First-principles data

As measured, GaP0.5As0.5 (alloy, F-43m) has a smallest direct gap of 2.04 eV (polycrystal, 1e+17 carriers per cm³, 300 K, electroreflectance). With GW (G₀W₀@PBE), we obtain for CuAu-ordered GaP0.5As0.5 a computed minimum vertical band gap of 1.662 eV.

When Si3N4 (c (cubic), Fd-3m) is measured, the band gap is 4.8 eV. With GFN1-xTB (tight binding), we obtain for beta-silicon nitride a computed minimum vertical band gap of 5.209 eV.

Calculations on NaSi2N3 (No. 36) with HSE06@PBE yield a computed minimum vertical band gap of 5.806 eV.

Calculations on calcite calcium carbonate with PBEsol yield a computed minimum vertical band gap of 5.089 eV.

Calculations on ordered Cd0.5Zn0.5Cl2 (No. 12) with r2SCAN yield a computed minimum vertical band gap of 4.532 eV.

With HSE06@PBE, we obtain for a sheet of Sn2NBr (+1.6% uniaxial strain in its plane, at right angles to a shortest lattice vector) a computed minimum vertical band gap of 1.219 eV.

Calculations on a two-dimensional (2D) nanosheet of ordered In0.5Ga0.5Te with HSE06@PBE yield a computed minimum vertical band gap of 1.847 eV.

With r2SCAN+rVV10, we obtain for ordered ZrS1.5Se0.5 (No. 156) a computed minimum vertical band gap of 1.331 eV.